At the r2SCAN-L level, HfCu3S4 (P-43m, no. 215) shows an E_form of -0.7 eV/atom.